Calculated properties

- Cu8P(100) (I4/mmm, #139), 3.8 Å slab: DFT (r2SCAN) mean distance to the nearest neighbour 2.408 Å, distance between the film's outermost nuclei 2.373 Å, shortest distance between two atoms 2.358 Å
- stannite Cu2ZnGeS4 (I-42m), Ti substituting for Zn, 1 in 5: HISS calculated gap between filled and empty levels 1.484 eV
- La2NiCuGe2 (P-6m2, #187): DFT (PBEsol) volume 21 Å³ per atom
- Sc5NO5 (C2/m, #12): DFT (PBEsol) lowest optical phonon at the zone centre (negative if imaginary) 188.0 cm⁻¹